r2SCAN run on Si (No. 227), Ta_i at the 90° Shockley partial, Burgers vector 1/6⟨112⟩, line along ⟨110⟩, glide plane (111), core structure: glide set, with the double-period reconstruction, one defect per 15.4 Å of line (remark: this method missed its lab check) finished: defect–dislocation interaction energy at defect charge q = 0, with attraction counted as positive = 0.80 eV, defect–dislocation interaction energy at defect charge q = +1, with attraction counted as positive = 0.77 eV, defect–dislocation interaction energy at defect charge q = -1, with attraction counted as positive = 0.79 eV